First-principles data

With PBE, we obtain for SnGeSiN4 (Pm) (+3% equibiaxial strain in (100)) a lattice constant a of 8.096 Å, a lattice constant b of 3.241 Å, a lattice constant c of 8.515 Å, a theoretical density of 4.758 g/cm3, an average nearest-neighbor distance of 1.843 Å and a minimum first-shell coordination distance d_min of Sn of 2.011 Å.